Calculated properties

[r2SCAN] B on C's site near the interface of SiO2 on 4H-SiC(11-20), 2.2 Å into the 4H-SiC from interface 1 (remark: one site in one model; one charge is only metastable; includes a wider rearrangement of the stack; the same calculation in HSE06 missed its lab check): transition level above valence band of 4H-SiC (+3/+2) = -0.54 eV, transition level above valence band of 4H-SiC (+2/+1) = -0.31 eV